First-principles data

the gas-phase silylation Rh(CH2CHCH2)(CO)2 + SiH4 → Rh(SiH3)(CO)2 + CH3CHCH2 | ωB97M-V//ωB97X-D3(BJ) (remark: not checked against measurements) | transition-state enthalpy at 298 K (relative to the separated reactants, singlet path, step 2 of 2) 47.6 kJ/mol
the gas-phase ligand exchange MoF6 + AlH3 → MoHF5 + AlH2F | r²SCAN-D4//ωB97X-D3(BJ) (remark: not checked against measurements) | transition-state enthalpy at 298 K (relative to the separated reactants, singlet path, step 1 of 2) -13.7 kJ/mol
gas-phase reaction Ru(C2H5)Cp(CO)2 + B(OH)(OSiH3)2 → Ru(OB(OSiH3)2)Cp(CO)2 + C2H6, second reactant: a molecular model of boron's hydroxyl; surface modeled: silica | ωB97M-V//ωB97X-D3(BJ) (remark: not checked against measurements) | transition-state enthalpy at 298 K (relative to the separated reactants, singlet path, step 2 of 2) 136.5 kJ/mol
the gas-phase ligand exchange Rh(CH2CHCH2)(CO)2 + SiH2Cl2 → RhCl(CO)2 + SiH2ClCH2CHCH2 | PBE0-D3(BJ)//ωB97X-D3(BJ) (remark: not checked against measurements) | transition-state enthalpy at 298 K (relative to the separated reactants, singlet path, step 1 of 2) 81.3 kJ/mol
the gas-phase silylation Ir(Me-amd)(CO)2 + SiH4 → Ir(SiH3)(CO)2 + HMe-amd, HMe-amd: N,N'-dimethylacetamidine, Me-amd: N,N'-dimethylacetamidinate | ωB97M-V//ωB97X-D3(BJ) (remark: not checked against measurements) | transition-state enthalpy at 298 K (relative to the separated reactants, singlet path, step 1 of 2) 39.0 kJ/mol
gas-phase oxidative addition NbCp(CO)3 + SiH4 → NbH(SiH3)Cp(CO)3 | PBE0-D3(BJ)//ωB97X-D3(BJ) (remark: the same calculation in ωB97M-V missed its lab check on activation energies) | transition-state enthalpy at 298 K (relative to the separated reactants, singlet path, step 2 of 2) -91.2 kJ/mol
the gas-phase ligand exchange Ir(MeCp)(chd) + AlH3 → IrH(chd) + AlH2(MeCp), chd: 1,3-cyclohexadiene | r²SCAN-D4//ωB97X-D3(BJ) (remark: not checked against measurements) | transition-state enthalpy at 298 K (relative to the separated reactants, singlet path, step 1 of 2) 8.5 kJ/mol
gas-phase protolysis Mo(CH2CHCH2)Cp(CO)2 + HCl → MoCpCl(CO)2 + CH3CHCH2 | r²SCAN-D4//ωB97X-D3(BJ) (remark: the same calculation in ωB97M-V missed its lab check on activation energies) | transition-state enthalpy at 298 K (relative to the separated reactants, singlet path, step 1 of 2) 68.7 kJ/mol
exchange reaction MoOF4(g) + Al(CH3)3(g) → MoO(CH3)F3(g) + Al(CH3)2F(g) | PW6B95-D3(BJ)//ωB97X-D3(BJ) (remark: not checked against measurements) | transition-state enthalpy at 298 K (relative to the separated reactants, singlet path, step 2 of 2) -65.2 kJ/mol
gas-phase reaction SiCl3(CH2CH2CH3) + Si(NH2)(OSiH3)3 → SiCl2(NH2)(CH2CH2CH3) + SiCl(OSiH3)3, second reactant: a molecular model of an amino group on oxide; surface modeled: silicon oxynitride | ωB97M-V//ωB97X-D3(BJ) (remark: not checked against measurements) | transition-state enthalpy at 298 K (relative to the separated reactants, singlet path, step 2 of 2) 39.3 kJ/mol
exchange reaction NbCl5(g) + AlH3(g) → NbHCl4(g) + AlH2Cl(g) | ωB97M-V//ωB97X-D3(BJ) (remark: not checked against measurements) | transition-state enthalpy at 298 K (relative to the separated reactants, singlet path, step 2 of 2) -106.5 kJ/mol
gas-phase abstraction pathway from Ta(CH3)3Cl2 + SiH3 to Ta(CH3)3Cl + SiH3Cl | ωB97M-V//ωB97X-D3(BJ) (remark: this method missed its lab check on activation energies; part of the path wasn't followed, so the barrier may be higher; strong spin-orbit coupling is left out) | transition-state enthalpy at 298 K (relative to the separated reactants, doublet path) -31.5 kJ/mol
the gas-phase addition WOCl4 + BCl3 → W(BCl2O)Cl5 | r²SCAN-D4//ωB97X-D3(BJ) (remark: not checked against measurements) | transition-state enthalpy at 298 K (relative to the separated reactants, singlet path, step 1 of 2) 45.7 kJ/mol